DFT results

compound, space group, system, functional, remark, result
gas-phase dissociative electron attachment e⁻ + ScCp2(SH) → ScCp2 + SH⁻, -, -, ωB97M-V//ωB97X-D3(BJ), not checked against measurements, thermochemical onset at 0 K 1.52 eV
amorphous In-Zn oxide (In:Zn = 5:1), -, "O atom (neighbours In at 2.08 Å (which has 5 O), Zn at 2.11 Å (4 O), In at 2.20 Å (5 O), In at 2.36 Å (6 O); 2.85 Å from the defect) at an O vacancy (charge 0; the missing O was bonded to 2 In and 1 Zn; nearest metals Zn at 1.7 Å, In at 2.1 Å, In at 2.5 Å, Zn at 2.7 Å and In at 3.0 Å), 1 eV broadening, energy scale calibrated to ZnO's measured peak", r2SCAN with a full core hole, such values missed their lab check; a learned potential made the glass; it may ionize in a larger cell, "O K-edge XANES onset energy at σ = 0.25 Mb 531.49 eV; centroid energy of the O K-edge absorption spectrum between 528 and 548 eV 538.12 eV; position of the 1st of 3 absorption peaks at the O K edge 533.5 eV; O K-edge absorption peak energy (2nd of 3 peaks) 538.4 eV; E_peak (O K-edge absorption, peak 3 of 3) 544.7 eV"
anatase TiO2, I41/amd, "Fe on Ti's site, net spin 4 μB at charge 0 and 5 μB at charge -1", r2SCAN + one-dimensional multiphonon theory with HSE06 coupling, "the carrier changes its orbital on the way; the host also self-traps holes; from an extrapolated curve; other routes probably dominate; such values missed their lab check badly, and real capture can be far faster", hole capture cross section by direct multiphonon emission at 300 K for the defect in charge state -1 5.6e-17 cm²
the aqueous equilibrium [Sn(C3H2O4)(OH)2(H2O)2] + C3H4O4 ⇌ [Sn(C3H2O4)2(H2O)2] + 2 H2O, -, "ligand, in any protonation state: malonate", ωB97M-V/SMD//B3LYP-D4 with no outer waters, "not checked against measurements, and ωB97M-V/SMD's mean absolute error on binding constants is 9.3 log units", log K at 25 °C 1.0; standard reaction Gibbs energy at 25 °C -5.8 kJ mol⁻¹